First-principles data

BEEF-vdW gives La3Sc3As2S (Cm) a density of states within about 0.4 eV of the Fermi level of 1.180 states/eV per atom.

rVV10 gives monoclinic TiCl3 (C2/c, No. 15) a density of states within about 0.4 eV of the Fermi level of 0.545 states/eV per atom, a spin polarisation near the Fermi level of 86.97 % and a largest spin moment on one atom of 0.804 μB.

PBEsol predicts that P at the As position in monoclinic MgPd7Sb2As2 (C2/m, No. 12) (1 in every 8 substituted) has a density of states within about 0.4 eV of the Fermi level of 0.442 states/eV per atom.

HSE06 gives neutral antisite Si on the Ga sublattice in tetragonal PtGaSi (P4/nmm, No. 129) (24-atom supercell) a density of states within about 0.4 eV of the Fermi level of 0.249 states/eV per atom.

LDA gives Mo at the Al position in hexagonal AlB2 (P6/mmm, No. 191) (1 in every 24 substituted) (remark: doubtful) a density of states within about 0.4 eV of the Fermi level of 0.127 states/eV per atom.

r2SCAN predicts that Pt at the Ta position in 1T-TaS2 (P-3m1, No. 164) (1 in every 9 substituted) has a density of states within about 0.4 eV of the Fermi level of 0.437 states/eV per atom.

MS-PBEl gives neutral antisite Ag on the Bi sublattice in monoclinic AgZnBi (C2/m, No. 12) (24-atom supercell) a density of states within about 0.4 eV of the Fermi level of 0.314 states/eV per atom.

PBEsol predicts that Ba at the Ti position (6-fold site) in hexagonal Ti3C2Si (P63/mmc, No. 194) (1 in every 24 substituted) has a density of states within about 0.4 eV of the Fermi level of 0.346 states/eV per atom.

r2SCAN+SOC predicts that a neutral Cu monovacancy in tetragonal AuCuIn4 (P4/mmm, No. 123) (24-atom supercell) has a density of states within about 0.4 eV of the Fermi level of 0.333 states/eV per atom.

r2SCAN+SOC gives tetragonal Zr4RuPd (P4/mmm, No. 123) a density of states within about 0.4 eV of the Fermi level of 0.761 states/eV per atom.

r2SCAN predicts that Cu at the Co position in trigonal FeCo2F6 (P-31m, No. 162) (1 in every 6 substituted) (remark: doubtful: the cells may differ in a second way, such as a distortion that only some of them made, so their differences needn't come from the stated change) has a density of states within about 0.4 eV of the Fermi level of 0.432 states/eV per atom and a spin polarisation near the Fermi level of -3.62 %.

HISS gives As substituting for Si in Nb5Si3 (P63/mcm) (1 in 12) a density of states within about 0.4 eV of the Fermi level of 0.376 states/eV per atom.

vdW-DF-C09 predicts that tetragonal TiP (I41md, No. 109) has a density of states within about 0.4 eV of the Fermi level of 0.889 states/eV per atom, a spin polarisation near the Fermi level of -1.98 % and a largest spin moment on one atom of 0.306 μB.

HSE06 predicts that Na at the Hf position in rocksalt HfC (1 in every 16 substituted) has a density of states within about 0.4 eV of the Fermi level of 0.210 states/eV per atom.

PBEsol gives a neutral Zn monovacancy (4-fold site) in tetragonal BaPtZn3 (I4mm, No. 107) (25-atom supercell) a density of states within about 0.4 eV of the Fermi level of 0.464 states/eV per atom.

LAK predicts that a neutral Mg vacancy (12-fold site) in CaMg8Al4 (C2/m) (26-atom cell) has a density of states within about 0.4 eV of the Fermi level of 0.374 states/eV per atom.

PBEsol gives TaRh2 (C2/m) a density of states within about 0.4 eV of the Fermi level of 1.084 states/eV per atom.

HSE06 predicts that monoclinic LaAu7Zn5 (C2, No. 5) has a density of states within about 0.4 eV of the Fermi level of 0.317 states/eV per atom.

BEEF-vdW predicts that a neutral Au monovacancy (next to 6 Bi and 2 Rh) in monoclinic RhAu2Bi4 (C2/m, No. 12) (28-atom supercell) has a density of states within about 0.4 eV of the Fermi level of 0.504 states/eV per atom.

sX-LDA predicts that trigonal IrSn (P-3m1, No. 164) has a density of states within about 0.4 eV of the Fermi level of 0.320 states/eV per atom.

PBEsol gives neutral interstitial O in rhombohedral Ta2V3W (R-3m, No. 166) (24-atom supercell) (remark: doubtful: the average over energy may be far from the value at the Fermi level itself, and can even change the other way) a density of states within about 0.4 eV of the Fermi level of 0.645 states/eV per atom.

r2SCAN+SOC gives tetragonal CaSc2Pt3 (P4/mmm, No. 123) a density of states within about 0.4 eV of the Fermi level of 0.484 states/eV per atom.

optB88-vdW predicts that Ag8Ge (C2/m) (remark: doubtful) has a density of states within about 0.4 eV of the Fermi level of 0.262 states/eV per atom.

HISS gives Al at the Si position (site 4 of 5) in monoclinic GeSi5C6 (Cm, No. 8) (x_Al = 6.67%) a density of states within about 0.4 eV of the Fermi level of 0.046 states/eV per atom.